Computed values

[r²SCAN] 4H-silicon carbide, Irᵢ, 4H phase, in the +1 charge state (remark: such values missed their lab check): initial-state shift in C 1s core-electron binding energy (ΔCEBE) from its perfect-crystal value, for a single atom 1.8 Å from the defect center = 1.32 eV, C 1s ΔBE (initial state, defective minus perfect crystal, 2-atom average at 2.2 Å from the defect center) = 1.30 eV, C 1s ΔBE (initial state, defective minus perfect crystal, 2-atom average at 3.0 Å from the defect center) = 0.36 eV, C 1s ΔBE (initial state, defective minus perfect crystal, 2-atom average at 3.2 Å from the defect center) = 0.55 eV, initial-state shift in C 1s core-electron binding energy (ΔCEBE) from its perfect-crystal value, for a single atom 3.3 Å from the defect center = 0.32 eV